Computed values

CoPt5 [#189] | WC | total magnetic moment per atom 0.61 μB/atom
Hf3ZrTi4Mn4Ru4 [P-43m] | DFT (PBEsol) | total magnetic moment per atom 0.07 μB/atom
Mn6Co5Ge(010) surface [#65], t_film = 6.0 Å | DFT (PBEsol) | total magnetic moment per atom 1.91 μB/atom
Ti2Nb2In, (010)-oriented slab, ≈11-Å-thick layer with the outermost In substituted by Ga, indices in the ordered crystal's lattice basis | DFT (PBEsol) | total magnetic moment per atom 0.02 μB/atom
elpasolite Rb2NaCuF6 | r2SCAN meta-GGA | total magnetic moment per atom 0.20 μB/atom
Mn5Ge, (100)-oriented slab, about 7 Å thick, with iron in place of the outermost manganese | DFT-LDA (remark: doubtful) | total magnetic moment per atom 1.07 μB/atom
Co3PtNi2, (100)-oriented slab, ≈11-Å-thick layer with the outermost Ni substituted by Fe, indices in the ordered crystal's lattice basis | r2SCAN meta-GGA | total magnetic moment per atom 1.49 μB/atom
Ni4Al(001) surface [#74], t_film = 11.9 Å | DFT (PBEsol) | total magnetic moment per atom 0.17 μB/atom
NbVFe2 [#123] | DFT-LDA | total magnetic moment per atom 0.00 μB/atom
L21 HoCu2In | r2SCAN meta-GGA | total magnetic moment per atom 0.93 μB/atom
Cs2SrMnBr6(10-10) surface [#164], t_film = 6.7 Å | WC | total magnetic moment per atom 0.50 μB/atom
Na2OsRuF12 [#5] | DFT (PBEsol) | total magnetic moment per atom 0.38 μB/atom
CoCuO3 [R-3], (11-20) surface, 4.8 Å film | DFT (PBEsol) (remark: doubtful) | total magnetic moment per atom 0.01 μB/atom
BaIrPtO6 [P312], (11-20) surface, 10.6 Å film | optB88-vdW | total magnetic moment per atom 0.11 μB/atom
HfMoSn2Se8 [#12] | rVV10 (remark: not the ground state) | total magnetic moment per atom 0.10 μB/atom
RuB, (11-20)-oriented slab, about 7 Å thick, with iron in place of the outermost ruthenium | r2SCAN meta-GGA | total magnetic moment per atom 0.37 μB/atom
Cd2Mn3O8(110) surface [#12], t_film = 5.0 Å | r2SCAN meta-GGA (remark: not the ground state) | total magnetic moment per atom 0.69 μB/atom
Fe5Ni6Cu(010) surface [#65], t_film = 15.8 Å | r2SCAN meta-GGA | total magnetic moment per atom 1.59 μB/atom
MnWB4 [#11] | DFT (PBEsol) | total magnetic moment per atom 0.07 μB/atom
TiHf2NbO8(010) surface [#65], t_film = 10.2 Å | r2SCAN meta-GGA | total magnetic moment per atom 0.03 μB/atom
CuMnBiSe3 [#11] | HISS (remark: not the ground state) | total magnetic moment per atom 0.83 μB/atom
CoPt2Ni4(11-20) surface [#160], t_film = 6.5 Å | r2SCAN meta-GGA | total magnetic moment per atom 0.89 μB/atom
CrIr5(110) surface [#123], t_film = 7.6 Å | r²SCAN+rVV10 | total magnetic moment per atom 0.33 μB/atom
NbFeIrAl [#216] | HSE06 hybrid DFT (remark: doubtful: the run may have ended in a false, metastable or unconverged electronic or spin state) | total magnetic moment per atom 0.67 μB/atom
Ti3RePd10Cu2 [Pmmm] | BEEF-vdW | total magnetic moment per atom 0.28 μB/atom
Ti2Mn2NiRuAl2 [P-4m2] | optPBE-vdW | total magnetic moment per atom 0.31 μB/atom
CaMnCl6 [#5], 2D form, 2L | HSE06 hybrid DFT | total magnetic moment per atom 0.38 μB/atom
Zr2VS4Te2 [#8] | GAM | total magnetic moment per atom 0.15 μB/atom
MnNi6Ga [P-6m2] | DFT-LDA | total magnetic moment per atom 0.58 μB/atom
CrZrTaC3(010) surface [#44], t_film = 4.5 Å | HSE06 hybrid DFT | total magnetic moment per atom 0.49 μB/atom
CsReCl6 [#148] | DFT-LDA | total magnetic moment per atom 0.25 μB/atom
RbMoPO5Cl(100) surface [#129], t_film = 6.5 Å | DFT-LDA | total magnetic moment per atom 0.11 μB/atom